When a B vacancy in hexagonal BN (at the measured lattice, charge 0, spin 1/2, about C2v symmetry, nucleus: N with 2 B at 1.40 to 1.41 Å, with the most spin, mean of 2 alike) is calculated with PBEsol on HSE06 geometries (remark: may be spin-contaminated), the isotropic ¹⁴N hyperfine coupling a is 55.2 MHz, the axial ¹⁴N hyperfine coupling b (A∥ = a + 2b) is 32.2 MHz, the quadrupole coupling eQVzz/h of ¹⁴N is 4.27 MHz and the net spin on the atom (in its Voronoi cell) is 0.662 electrons.
We ran DD-PBE0 on HSE06 geometries on Ga-site Ta in hexagonal GaN (charge +1, spin 1/2, about Cs symmetry, nucleus: N with 3 Ga at 1.98 Å and 1 Ta at 2.05 Å, 2.05 Å from the atom with the most spin) and found that its isotropic ¹⁴N hyperfine coupling a is -3.75 MHz, its axial ¹⁴N hyperfine coupling b (A∥ = a + 2b) is 1.68 MHz, its quadrupole coupling eQVzz/h of ¹⁴N is -0.93 MHz and its net spin on the atom (in its Voronoi cell) is 0.051 electrons.